sub-surface interstitial fluorine below tetragonal MoSi$_2$(110) with Mo/Si termination, the most weakly bound atom of an adsorbed layer of 5.6 F atoms/nm² (3 per cell), with the others left on the surface, most stable site 2.15 to 4.3 Å deep / rev-vdW-DF2 (remark: this method missed its lab check on pure metals; run without spin, though it may be magnetic; metastable, as a structure with a displaced host atom lies over 1 eV lower) / energy relative to adsorbed F: 4.87 eV
ordered Hf$_{0.5}$Zr$_{0.5}$O$_2$ (Pc), Ga-on-Hf substitution next to a F-on-O substitution, polar orthorhombic phase, Hf and Zr in alternate (001) planes, charge +1, spin 1/2, on the O site with 2 Hf and 1 Zr at a mean 2.11 Å, about C1 symmetry, nucleus: Hf with 7 O at 2.01 to 2.40 Å, 2.4 Å from the atom with the most spin / DD-PBE0 on HSE06 geometries (remark: a lower, rearranged state exists) / atomic spin population (Voronoi partitioning): -0.009 electrons
hydroxylated α-Al2O3(1-102), with 4.1 terminal OH and 4.1 bridging OH per nm², ordered monolayer of the aminosilane C14H16F17NSi (O-H* + R-SiMe2(NMe2) → O-SiMe2R* + HNMe2, R = 1H,1H,2H,2H-perfluorodecyl), 2.05 molecules per nm², 1 per cell / rev-vdW-DF2 (remark: not checked against measurements) / reaction energy per molecule relative to the uncoated surface and gas-phase molecules (negative = favorable): -1.57 eV / reaction energy per unit area relative to the uncoated surface and gas-phase molecules (negative = favorable): -3.2 eV/nm²
antiparallel bilayer of MgBr$_2$ on GaSe sliding from AbbA BaC to AbbA CbA stacking, sites lettered from the bottom, anions in capitals, strained to a common lattice / HSE06-D3(BJ) on r²SCAN+rVV10 geometries (remark: not checked against measurements) / change in the electrostatic potential discontinuity, top-side minus bottom-side vacuum: 16.5 mV / switchable 2D polarisation (half the magnitude of the change in vertical dipole per unit area): 0.073 pC/m
zinc-containing Σ = 7 (321)[$\bar{1}$11] symmetrical tilt boundary in face-centred cubic Ir, substituting for Ir, 3.62 solute atoms per nm² / PBEsol with spin–orbit coupling + Landauer transport (remark: the same calculation in r2SCAN missed its lab check on pure metals' clean boundaries; may not be converged) / RA_doped − RA_clean: 0.061 fΩ m² / resistance–area product (RA): 0.804 fΩ m² / mean electron reflection probability: 60.6 % / Landauer G/A: 0.7531 ×10¹⁵ S/m²
Ga at the coincidence interface of Al(111) with Ti-terminated TiN(111), substituting on the most compressed Al site, one solute atom per 0.90 nm², matched at 13:12 surface cells, rotated by 16.1°, TiN strained by -1.7% and -1.7% / r2SCAN meta-GGA (remark: not checked against measurements; an idealized interface, with no sites tried inside the TiN) / energy change on moving the solute from a substitutional site in bulk Al to the segregation site: -0.07 eV
Pmc21 MgZnO$_2$ doped with 2.6×10^21 cm^-3 In on Zn sites (12.5% substitution), ordered alloy, periodic array of neutral dopants, at the undoped r2SCAN lattice, no spin-orbit coupling / HSE06 on r²SCAN geometries (remark: this method missed its lab check) / optical effective mass of electrons m*$_{opt}$: 0.563 mₑ / bare plasma energy: 2.55 eV
wurtzite BeO, Li-on-Be substitution next to a B-on-Be substitution, charge 0, atom: Li with 4 O at 1.80 to 1.86 Å, part of the defect / PBEsol ΔSCF on r²SCAN geometries (remark: such values missed their lab check, which had only other elements) / Li 1s XPS chemical shift vs. Li on the Be site (q = -1): 0.78 eV
V2AlC (P63/mmc), Ti on V's site / RPBE on r²SCAN geometries (remark: not checked against measurements) / defect formation energy of dissolved Ti, chemical potentials fixed by bulk Ti and bulk V: -0.34 eV
GaN(10$\bar{1}$0)-supported Zn_4 cluster (bare support), unreacted with the surface / HSE06+D3(BJ)//r²SCAN+rVV10 (remark: the same calculation in r2SCAN+rVV10 missed its lab check) / energy of the heaped or upright form relative to the flat-lying form: 0.93 eV
monoclinic ZrO2(010) between TiN(001) electrodes with 5.5 more O per nm², Ti atom (bonded to 3 O at 1.91 to 2.14 Å and 4 N at 2.07 to 2.58 Å; bonded to the added O; 0.4 Å outside the electrode's outer plane) at O on N's site (in the electrode's outer plane) in a stack / PBEsol ΔSCF on r²SCAN geometries (remark: atoms' shifts narrowly missed their lab check; one small model of the interface) / Ti 2p3/2 BE (vs. E$_F$, calibrated to one measured line): 456.81 eV / Ti 2p core-level shift relative to the mean binding energy inside the defect-free electrode: 1.32 eV / Ti 2p initial-state shift with respect to the average binding energy in the electrode interior of the defect-free stack: 1.36 eV / final-state shift ΔE$_{final}$(Ti 2p) from the defect-free electrode-interior average: -0.04 eV
cation-codoped polar orthorhombic HfO$_2$ containing Y (6.25% of cation sites) and Mo (3.12% of cation sites), stress-free, one quasi-random Hf29Y2MoO64 cell, lowest unconstrained path found for polarization reversal in 32 formula units / r2SCAN meta-GGA (remark: not checked against measurements) / barrier height for polarization switching: 46.2 meV per formula unit
cubic diamond (C), carbon monovacancy (V_C), charge +2 / HSE06 (partly with r²SCAN force constants) + T-matrix (remark: not checked against measurements; from a small supercell, whose images affect the defect strongly; a lower structure may have been missed; this charge state may not be the stable one) / f$_{res}$,min from the phonon scattering phase shifts, sharp or broad resonance: 15 THz
bare C54-TiSi2(001), C atom (bonded to 3 H and C; one of 6 alike) of intact adsorbed SiH2(NHtBu)2, coverage 0.64 per nm² / RPBE ΔSCF on r²SCAN+rVV10 geometries (remark: its lab check passed, but had no case like this; the thin slab distorts; the surface is metastable, as it has a lower form; at best metastable, as a reacted form is lower; the hole is probably overscreened in this small cell) / C 1s binding energy (referenced to the Fermi level, calibrated to one measured line): 285.43 eV
the aqueous cleavage of the Al-N bond of Al(OH)2(H2O)-NH2 (a cluster model of AlN) by water, 3 further explicit waters, in pure water, hydrolysis / DLPNO-CCSD(T)/CBS//B3LYP-D4 plus ωB97M-V/SMD solvation (remark: this method missed its lab check; includes the metal's uptake of water; the metal may hold too few waters) / Gibbs energy change ΔG for forming the prereaction complex from the separated reactants at 25 °C: 11.7 kJ mol⁻¹ / G(TS) − ΣG(isolated reactants) for Al–N bond cleavage at 25 °C: 39.7 kJ mol⁻¹ / relative free energy of the product complex (PC) at 25 °C, with the sum of the isolated reactants set to zero: -3.2 kJ mol⁻¹
galena (PbS) (Fm-3m), C on S's site / DD-RSH-CAM (remark: spin-orbit coupling matters here, and is left out; a charge may not be stable; this method missed its lab check) / (+4/+3) charge transition level above the VBM: 0.00 eV / (+4/+3) charge transition level below the CBM: 0.59 eV
hydroxylated monoclinic ZrO$_2$($\bar{1}$11) surface (4.5 bridging OH/nm²), surface Zr atom (bonded to 6 O, and to F of the adsorbate; 1.6 Å below the adsorbate-free surface's top heavy atom) beside intact adsorbed CHF3, coverage 0.75 per nm² / PBEsol ΔSCF on r²SCAN+rVV10 geometries (remark: its lab check passed, but had no case like this; less sure for a transition metal in a compound) / Zr 3d5/2 binding energy shift relative to the substrate peak: -0.15 eV
freestanding (101)-oriented tetragonal ZrO$_2$ (P42/nmc) thin film with a thickness of 6 cation layers, indexed on a 3.6 × 3.6 × 5.2 Å cell, bare, doped with 1 Ba for Zr and 1 O vacancy per 45 Å² cell, dopants in the middle layers / PBEsol on r²SCAN+rVV10 geometries (remark: not checked against measurements; includes the doped film's leaving its phase) / Ba solution energy with rock-salt BaO as the Ba source and monoclinic ZrO$_2$ as the sink: 0.446 eV per Ba / absolute change on doping in the vacuum-level difference between the two faces: 0.41 eV
titanium substituting for aluminum at the coincidence interface between Al-terminated θ-CuAl$_2$(001) and TiN(001), one solute atom per 0.72 nm², matched at 1:4 surface cells, rotated by 0°, TiN strained by 0.3% and 0.3% / r2SCAN meta-GGA (remark: not checked against measurements; an idealized interface, with no sites tried inside the TiN) / E$_{seg}$,min (from a substitutional site in bulk CuAl$_2$, negative if bound): -0.04 eV
Al$_2$Au (Fm$\bar{3}$m), unsupported Ø 0.96 nm nanowire with [100] axial orientation, made, 24 atoms per repeat, as Al16Au8, 300 K, current along the wire / PBEsol on rescaled r²SCAN geometries (remark: not checked against measurements) / ballistic conductance G$_b$: 4.56 G₀ / Sharvin conductance per unit cross section G$_{Sh}$/A: 0.491 ×10¹⁵ S/m² / ballistic conductance per unit area relative to bulk: 0.661 / electrical conductivity normalized to the bulk value for the same constant relaxation time: 0.381
(111)-oriented CaTiO$_3$/CaHfO$_3$ perovskite superlattice, 2 and 2 cation planes in turn, stress-free, space group Pc, pseudocubic axes a ≤ b ≤ c / DFT-LDA (remark: not checked against measurements) / unit cell parameter a: 3.844 Å / lattice constant b: 3.861 Å / length of lattice vector c: 3.861 Å / cell volume per formula unit: 57.27 Å3 / average inter-octahedral bond angle at the shared anions: 148.6 deg / max(abs(α − 90°), abs(β − 90°), abs(γ − 90°)): 1.7 deg
reaction ZrBr4* + AlCl3* → AlBrCl3* + ZrBr3* on D0₂₃-structured ZrAl3(110) with Al termination / rev-vdW-DF2 (remark: this method missed its lab check; a lower path, on which other bonds change too, may exist; a reactant or product has no intact minimum) / activation barrier with respect to the separately adsorbed reactants: 2.27 eV
gaseous Hf(SiCl3)(NMe2)2, name: bis(dimethylamido)(trichlorosilyl)hafnium / ωB97M-V//ωB97X-D3(BJ) (remark: not checked against measurements) / adiabatic ionization energy (rearranged cation): 4.98 eV
amorphous Ga-Zn oxide (Ga:Zn = 5:1), O atom (bonded to 3 Ga; 3.56 Å from the defect) at interstitial H (charge +1; as a hydroxyl; nearest metals Ga at 2.4 Å, Ga at 2.5 Å, Ga at 2.9 Å, Ga at 3.1 Å and Zn at 3.3 Å) / LAK on r²SCAN geometries (remark: such values missed their lab check; a learned potential made the glass) / C_Q (e²qQ/h) of ¹⁷O: 4.99 MHz
the gas-phase oxidative addition IrH(PF3)3 + H2O → IrH2(OH)(PF3)3 / ωB97M-V//ωB97X-D3(BJ) (remark: this method missed its lab check on activation energies) / H(TS) − H(separated reactants) at 298 K on the singlet (S = 0) surface: 98.3 kJ mol⁻¹
Sn₁/h-BN monolayer (single adatom) / r²SCAN+rVV10 / shortest distance to an N atom at the most stable adsorption site: 2.64 Å / z$_{ad}$ − z$_{top}$(clean) at the lowest-energy site: 2.83 Å / Bader charge at the preferred adsorption site: 0.03 e / adatom spin moment magnitude (Hirshfeld) at the preferred adsorption site: 1.67 μB
Al(Me-amd)(CH3)2 adsorbed on Al/Cu-terminated θ-CuAl2(101), Me-amd: N,N'-dimethylacetamidinate / optB88-vdW//rev-vdW-DF2 (remark: the same calculation in rev-vdW-DF2 missed its lab check on binding energies) / Gibbs free energy change on adsorption (harmonic) at 200 °C and 10 Pa: 0.08 eV / Gibbs free energy change on adsorption (harmonic) at 300 °C and 10 Pa: 0.39 eV / Gibbs free energy change on adsorption (harmonic) at 400 °C and 10 Pa: 0.70 eV
the reaction WBr5* + H* → WBr4* + HBr* on Si-terminated tetragonal WSi2(112) precovered with 7.2 H per nm², 1.24 nm² cell / RPBE//rev-vdW-DF2 (remark: the barrier may be too high, as the path starts above the reactants' lowest state; the layer rearranges into a higher form than its reference, and a lower one may exist) / E$_{TS}$(covered) − E$_{TS}$(clean), both relative to the gas phase: 2.30 eV
α-PbO2-type TiO2 with 1 Be for Ti and 2 Sb for Ti in 16 formula units, lowest arrangement found, stress-free / DFT (PBEsol) (remark: the same calculation in r2SCAN+rVV10 missed its lab check; the rutile cell is partly reconstructed; the rutile cell can't hold a distortion that may lower it; the α-PbO2-type cell is partly reconstructed; these methods wrongly put other TiO2 phases below rutile; the α-PbO2-type cell's phonons weren't tested) / ΔE$_{tot}$ w.r.t. the rutile-type phase: 0.6 meV per formula unit
Pt (Fm$\bar{3}$m), freestanding 1.13 nm thick membrane with (111) surface orientation, made, 5 atomic layers, with 7.5 O atoms/nm² adsorbed in an ordered layer on the top face, 300 K, current along [10-1] / DFT (PBEsol) (remark: not checked against measurements) / conductance per unit width in the ballistic limit: 16.7 G₀/nm / Sharvin conductance per unit cross section G$_{Sh}$/A: 1.15 ×10¹⁵ S/m² / ballistic conductance per unit area relative to bulk: 0.537 / electrical conductivity normalized to the bulk value for the same constant relaxation time: 0.302 / fraction of the adsorbate-free film's ballistic conductance along the same lattice direction: 0.590
H/Si(001)-(2×1) (fully covered apart from the reacting sites), band of the Ge-C stretch of CH3 bonded to Ge (one mode per cell) at the reacting site after the step SiH3CH3(g) → SiH3* + CH3* (at the two atoms of one dimer (bare Ge and bare Ge)), 2.4 nm² cell / DFT (PBEsol) (remark: not checked against measurements; the product may have lower forms; rough, from few k-points) / IR band intensity per simulation cell (sum over both field directions parallel to the surface): 5.4 km/mol
α-cristobalite SiO$_2$(101) slab with 4.9 single Si–OH groups per square nanometer of surface, reaction O-H* + AsCl3 → O-AsCl2* + HCl (first ligand exchange), 1.63 nm² cell / r²SCAN+rVV10 (remark: not checked against measurements) / pre-reaction adsorption energy (negative = energetically favorable): -0.57 eV / overall reaction energy ΔE (isolated reactants → isolated products): 0.16 eV / final-state energy with the by-product desorbed, referenced to the isolated reactants (best site found): 0.01 eV / reaction energy ΔE$_r$ before product desorption, referenced to the separated reactants: -0.16 eV / energy cost of releasing the product molecule from the surface into the gas phase: 0.32 eV